{"compound": "Ba2CdAsBi(110)", "space_group": "Cmc21, #36", "system": "film 9.1 angstroms in thickness", "method": "PBEsol", "surface formation energy [J m⁻²]": 0.65}
{"compound": "Ti12Al2SnPb", "space_group": "P3m1", "method": "PBEsol", "calculated band gap Eg [eV]": 0.00}
{"compound": "YPd4Ga8", "space_group": "I4/mmm, #139", "method": "PET-OMat-S (machine-learned potential)", "Hill shear modulus [GPa]": 38.75, "E_VRH [GPa]": 103.0, "C11 [GPa]": 158.8, "C12 [GPa]": 80.20, "C13 [GPa]": 70.71, "C33 [GPa]": 147.8}
{"compound": "TaNbFe2B2", "space_group": "Amm2, #38", "method": "r2SCAN", "a-axis length [Å]": 3.070, "lattice parameter b [Å]": 3.225, "length of lattice vector c [Å]": 13.94}
{"compound": "Sc3In2Ga2N7", "space_group": "R3m, #160", "system": "Si-on-N substitution (Si_{N}) (site 3 of 7), 14.3% Si doping", "method": "PBEsol", "remark": "doubtful", "total magnetic moment per cell [μ_B]": 0.116, "maximum local spin moment [μ_B]": 0.019}
{"compound": "CsVSe3", "space_group": "C2221, #20", "system": "neutral missing Cs atom (Va_{Cs}), 40-atom simulation cell, with respect to the elemental phases", "method": "HSE06", "remark": "doubtful: it includes the strain energy of another functional's geometry", "E_form [eV]": 3.30}
{"compound": "HfAg", "space_group": "P4/nmm", "system": "(001) surface, 19.6 Å film", "method": "r2SCAN", "surface formation energy [J m⁻²]": 2.89}
{"compound": "Sb2AsTeS", "space_group": "C2/m", "method": "rev-vdW-DF2", "density of electronic states g(E) within roughly 0.4 eV on either side of the Fermi level [states/eV per atom]": 0.142, "ΔE_mix vs. C2/m Sb2AsS2 and C2/m Sb2AsTe2 [meV/atom]": 6.040}
{"compound": "B1 yttrium mononitride", "system": "Ru-on-Y substitution (Ru_{Y}), substitution level 1/16", "method": "r2SCAN", "calculated largest Eg near the Fermi energy [eV]": 0.807, "measured": "undoped YN (Fm-3m): band gap 1.5 eV"}
{"compound": "Sc8Ge3BiTe4", "space_group": "R-3m", "system": "Si substituting for Ge, 1 in 6", "method": "PET-OMAD-S (machine-learned potential)", "substitution energy [eV]": 0.39}
{"compound": "Ni2SiO4", "space_group": "Fd-3m", "system": "P substituting for Ni, 1 in 8", "method": "PBEsol", "calculated largest Eg near the Fermi energy [eV]": 0.258, "calculated HOMO-LUMO gap [eV]": 0.258}
{"compound": "TaW3Se7Te", "space_group": "P3m1, #156", "method": "r²SCAN+D3(BJ)", "remark": "doubtful: the cells may be in different spin or electronic states, so their differences needn't come from the stated change", "density of electronic states g(E) within roughly 0.4 eV on either side of the Fermi level [states/eV per atom]": 0.244}
{"compound": "BaNi2Ge", "space_group": "P63/mmc", "method": "PBEsol", "remark": "without LO-TO splitting", "highest phonon wavenumber at q = 0 (without LO–TO splitting) [cm⁻¹]": 263}
{"compound": "lithium chloride (LiCl)", "space_group": "P63/mmc, #194", "system": "(11-20) surface plane, film 10.6 angstroms in thickness", "method": "PBEsol+D3(BJ)", "CBM depth below vacuum [eV]": 1.94}
{"compound": "YFe2Ge2", "space_group": "I4/mmm", "system": "Al substituting for Fe, 1 in 10", "method": "PBEsol", "substitution energy [eV]": 0.28}
{"compound": "Ni2GeO4", "space_group": "I41/amd", "system": "Fe substituting for Ni, 1 in 8", "method": "HSE06", "remark": "doubtful: it includes the strain energy of another functional's geometry", "substitution energy [eV]": -0.12}